PBE+D2 predicts that VO2 (vanadium dioxide) (space group Pnma) has a net magnetic moment μ of 0.3 μB/atom.

DFT (PBEsol) gives TaNb7N8 (space group P2/m) an atomic volume of 11 Å^3/atom.

DFT (PBEsol) predicts that B1 Bi2 Ga1 (space group P-4m2) (P = 4 GPa) has a DOS within ~0.2 eV of E_F of 0.113 states/eV per atom.

DFT-LDA predicts that Pb2Hg3Se5 (lead mercury selenide) (space group I-4m2) has an atomic volume of 31 Å^3/atom.

rev-vdW-DF2 gives GaAlO3 (space group R3c) (at 2.5 GPa) an atomic volume of 9 Å^3/atom.

PET-OMAD-S+D3(BJ) (machine-learned potential) gives Cd1 P1 Te3 (space group C2/m) (-2.25% axial strain in the [100] direction) an atomic volume of 27 Å^3/atom.

DFT (PBEsol) predicts that intermetallic NiAg3 (space group Pmm2) has a mass density of 10.50 g/cc, an average nearest-neighbour interatomic distance of 2.732 Å, a lattice parameter a of 2.786 Å, a lattice parameter b of 4.542 Å, a c-axis length of 4.779 Å and an average Ni-site bond length (12 nearest neighbors) of 2.770 Å.

PBE+D3(BJ) predicts that Ge1 S1 Se1 (space group C2/m) (remark: without LO-TO splitting) has a maximum zone-center phonon frequency (no LO-TO splitting) of 342 cm⁻¹.

DFT (PBE) predicts that SrAu5 (space group P6/mmm) (-1.5% uniaxial strain along [0001]) (remark: doubtful) has an E_strained − E_unstrained of 1.730 meV per atom.

vdW-DF-cx gives intermetallic AgCu2Sn (space group P3m1) a mean carrier speed at the Fermi energy of 10.11 10⁵ m/s.

DFT (PBEsol) gives Ge3 Pd4 Si1 (space group Pm) (P = 5 GPa) an atomic volume of 15 Å^3/atom.

DFT (PBEsol) predicts that intermetallic RuAl5 (space group Amm2) has a mass density of 4.355 g/cc, an average nearest-neighbour interatomic distance of 2.649 Å, a lattice parameter a of 4.377 Å, a lattice parameter b of 2.970 Å, a c-axis length of 13.84 Å and an average Ru-site bond length (12 nearest neighbors) of 2.730 Å.